Simulation summary

Q: What does DFT (r2SCAN) give for triclinic Nb₃CuRbCl₉ (space group P1̄, #2)?
A: The B0 is 25 GPa.

Q: What does DFT (r2SCAN) give for tetragonal SnAgPd₆ (space group P4/mmm, #123)?
A: The ρλ product along the least favorable axis is 10.9 ×10⁻¹⁶ Ω m².

Task: estimate the r2SCAN+rVV10 result for Td-tantalum iridium telluride.
Answer: D(EF) 0.15 per eV per atom

Q: What does DFT (r2SCAN) give for triclinic PtPd₇Mn₄ (space group P1̄, #2)?
A: The magnetic moment per atom is 0.00 Bohr magnetons per atom.

Task: estimate the r2SCAN+U result for monoclinic NpPbRb₂Br₈ (space group P2/m, #10).
Answer: NN Np–Br separation 2.75 Å, NN Pb–Br separation 2.92 Å and NN Rb–Br separation 3.30 Å

Q: What does r2SCAN+rVV10 shifted to the HSE06 gap give for monoclinic NH₄LuCl₄ (space group C2/c, #15)?
A: The photon energy hν at the 1 per micron onset of direct absorption is 6.47 eV, the calculated excess of the optical onset over the energy gap is 0.17 eV, the photon energy hν at the 10 per micron onset of direct absorption is 6.96 eV, the α_dir(589 nm) is 0.00 per μm and the ideal solar conversion efficiency of a 0.5 micron thick PV cell without phonon-assisted absorption is 0.0 %.

Q: What does hybrid DFT (HSE06) give for rhombohedral PuPt₃K₂O₁₂ (space group R3̄m, #166)?
A: The calculated band gap in one spin channel is 2.56 eV.

Q: What does DFT (r2SCAN) give for monoclinic PdRh₃Zr₄ (space group Pm, #6)?
A: The average interband dielectric loss factor ε″ over the 800–2500 nm band is 37.

Task: estimate the DFT (r2SCAN) result for Ca2Au3Sn2 (space group R-3m).
Answer: ΔHf -0.70 eV/atom

Q: What does r2SCAN+rVV10 give for hexagonal Bi₂K₄RbCs (space group P6̄m2, #187)?
A: The mean Bader basin volume V_Bader of Cs is 47.1 Å³, the mean Bader basin volume V_Bader of Rb is 37.4 Å³, the mean Bader basin volume V_Bader of K is 29.3 Å³ and the mean Bader basin volume V_Bader of Bi is 88.7 Å³.

Task: estimate the DFT (r2SCAN) result for triclinic Ga₂Zn₅Au₅ (space group P1̄, #2).
Answer: occupation n_5d per Au atom 9.7, DOS-weighted average of E − EF over occupied Au 5d states -5.16 eV, occupation n_3d per Zn atom 10, DOS-weighted average of E − EF over occupied Zn 3d states -7.76 eV, occupation n_4s per Ga atom 1.5 and DOS-weighted average of E − EF over occupied Ga 4s states -6.66 eV

Q: What does r2SCAN+U give for FeTcF6 (space group P-1)?
A: The average spin moment per Fe atom including induced moments is 4 Bohr magnetons and the average spin moment per Tc atom including induced moments is 3 Bohr magnetons.